Compound & Symmetry & System & Functional & Remark & Result & experimental value \\
\hline
orthorhombic RuScHf & Pmmm & 1/1 SL & vdW-DF-cx & doubtful: it includes the strain energy of another functional's geometry & formation energy -0.45 eV atom⁻¹ & - \\
greenockite (cadmium sulfide) & - & - & r²SCAN & - & single-crystal elastic constant C44 14.64 GPa; isotropic Poisson ratio (VRH) 0.374; polycrystalline P-wave velocity 4.205 km/s; S-wave velocity of the polycrystalline material 1.888 km/s; Debye temperature from elastic constants 215.5 K & C44 = 14.9 GPa (hexagonal, single crystal, 298 K), Poisson's ratio = 0.38, longitudinal speed of sound = 4.24 km/s (wurtzite), transverse speed of sound = 1.8 km/s (300 K), Debye temperature = 210 K (300 K) \\
Mg2La3Ga & Cmmm & - & r²SCAN & - & density of states within about 0.4 eV of the Fermi energy 0.889 states/eV per atom & - \\
tetragonal ordered Hf₀.₅Zr₀.₅AgSn₂ & P4mm & - & optB88-vdW & - & density of states within about 0.4 eV of the Fermi energy 0.436 states/eV per atom & - \\
hexagonal MgSrPH & P-6m2 & - & LDA & doubtful: the cell's symmetry or starting geometry may have kept it from a lower structure & mh* (harmonic average over directions) 0.345 m0 & - \\
Pd2Pt2NiCu3 & P4/mmm & 2 + 2 superlattice & HSE & - & computed energy gap 0.00 eV & - \\
Zr3GaN & Cmcm & - & r²SCAN & - & volume per atom 17.2 Å^3/atom & - \\
tetragonal ordered SrMg₀.₅Zn₀.₅PF & P-4m2 & 1/1 SL & GGA-PBEsol & - & formation energy -2.01 eV atom⁻¹ & - \\
NbCrN & P4/nmm & - & r²SCAN & - & formation energy -0.83 eV atom⁻¹ & - \\
monoclinic Ni₂BC & C2/m & 2/2 SL & r²SCAN & - & Debye temperature from elastic constants 544.0 K & - \\
orthorhombic InNi₂La & Pmma & - & r²SCAN & - & unit-cell parameter a 5.271 Å; lattice constant b 4.100 Å; c-axis length 7.159 Å; density ρ 7.967 g/cc; mean nearest-neighbour distance 2.610 Å; average distance from In to its 4 nearest neighbors 2.688 Å & - \\
monoclinic AlMgGa₂Zn₄ & C2/m & 2/2 SL & GGA-PBEsol & - & volume per atom 15.9 Å^3/atom & - \\